{"formula": "LuNbC2", "sg": "R-3m", "xc": "DFT (r2SCAN)", "mean atomic volume [Å³ per atom]": 12.5}
{"formula": "Ca5(AsO4)3(OH)", "sg": "P63", "xc": "DFT (r2SCAN)", "mean atomic volume [Å³ per atom]": 13.1}
{"formula": "(101)-oriented ThTcGe2 surface", "sg": "Pnma", "xc": "r²SCAN+rVV10", "surface formation energy [J m-2]": 1.42}
{"formula": "BaAs2O6", "sg": "C2/c", "xc": "the study of doping limits (r²SCAN, against HSE06's band edges)", "EC − EF at the n-type doping limit [eV]": 0.81}
{"formula": "Ba3SnO5", "sg": "I4/mcm", "xc": "DD-RSH-CAM with spin-orbit coupling", "calculated bandgap energy [eV]": 4.30}
{"formula": "CaCu2V2O8", "sg": "P21/c", "xc": "r²SCANh", "calculated direct band gap [eV]": 2.77, "density ρ [g cm⁻³]": 3.92, "formation energy with respect to competing phases [meV/atom]": 13}
{"formula": "Zr(SO4)2 (zirconium disulfate)", "sg": "Pnma", "xc": "G0W0@r²SCAN (with r²SCAN's spin-orbit coupling added)", "calculated lowest direct energy gap at the G0W0 level including spin–orbit interaction [eV]": 6.70, "lowest direct bandgap relative to the fundamental bandgap (one-shot GW with spin-orbit interaction) [eV]": 0.02}
{"formula": "Bi3Te4", "sg": "R-3m", "xc": "r²SCAN+rVV10", "calculated bandgap energy [eV]": 0.00}
{"formula": "Mg3Pd4In2", "sg": "R-3m", "xc": "r²SCAN+rVV10", "area-averaged γ of the equilibrium crystal shape (ECS) [J m-2]": 1.366, "Wulff area fraction of the main facet family [%]": 31, "flatness of the minimum-surface-energy crystal shape": 1.01, "crystal elongation from the Wulff construction": 1, "sphericity of the Wulff shape": 0.95, "formation energy at a particle size of 5 nm [eV/atom]": -0.462}
{"formula": "MgZnSi2As4", "sg": "I-4", "case": "start: r²SCAN", "xc": "GW (G0W0@r²SCAN)", "calculated bandgap energy [eV]": 2.04}
{"formula": "(310)-oriented A15 W3Si surface", "sg": "Pm-3n", "xc": "DFT (r2SCAN)", "surface formation energy [J m-2]": 2.99}
{"formula": "Sc3Bi2Te", "sg": "P63/mmc", "xc": "DFT (r2SCAN)", "magnetic moment [μB per atom]": 0.00}
{"formula": "Hf3Se5", "sg": "P31m", "xc": "vdW-DF-cx", "remark": "the magnetic order is undecided", "magnetic moment [μB per atom]": 0.13}
{"formula": "auricupride (Cu3Au)", "case": "(111) facet", "xc": "RPBE", "sulfur adsorption energy calculated with the RPBE functional [eV]": -0.935}
{"formula": "Ag2HgSiTe4", "sg": "I-42m", "case": "Co on Ag's site", "xc": "r²SCAN+rVV10, against HSE06's band edges", "donor ionization energy ΔED from the conduction band edge [eV]": 0.22, "min(ET − EV, EC − ET) for the deepest defect level [eV]": 0.22, "defect-related photoluminescence (PL) peak energy [eV]": 0.31, "classical capture barrier height in the configuration coordinate diagram [eV]": 0.15}
{"formula": "GaGeO3", "sg": "R-3", "xc": "hybrid DFT (HSE06)", "calculated direct band gap [eV]": 1.41}